Compound & Space group & Functional & Remark & Energy of mixing from Hf3S2Se2Te2 and Zr3S2Se2Te2 in the C2/m structure [meV/atom] \\
\hline
Hf2ZrS2Se2Te2 & C2/m & PET-OMat-S (machine-learned potential) & doubtful: it includes the strain energy of another functional's geometry & -9.032 \\